Compound; Case; Method; Result
ZnS, layered hexagonal, buckling suppressed by constraint, Mg dopant on 4.17% of cation sites; σ = 0, single SQS configuration, Zn46Mg2S48; r2SCAN+rVV10; "effective CN of Zn 3.3; average length of bonds to Zn 2.301 Å; effective CN of Mg 4.5; average length of bonds to Mg 2.487 Å; effective CN of S 3.4; average length of bonds to S 2.309 Å"
zinc blende ZnO with Ce on 4.17% of the cation sites and compensating vacancies on 4.17% of the cation sites; stress-free, one quasi-random Zn44Ce2O48 cell; r2SCAN+rVV10; "effective CN of Zn 4.0; average length of bonds to Zn 1.965 Å; effective CN of Ce 4.8; average length of bonds to Ce 2.229 Å; effective CN of O 3.8; average length of bonds to O 1.970 Å"